DFT results

## Mo(110) surface with a 1/2 ML (2×1) oxygen overlayer in threefold sites, C atom (bonded to 3 H and Al; one of 2 alike) of intact adsorbed AlMe2Cl, at a coverage of 0.89/nm²
RPBE ΔSCF on r2SCAN+rVV10 geometries results
remark: not checked against measurements; at best metastable, as a reacted form is lower
core-level C 1s binding-energy shift (relative to C bonded to 3 H and Al in gaseous AlMe2Cl, after adding the adsorbate-free surface's work function): -1.54 eV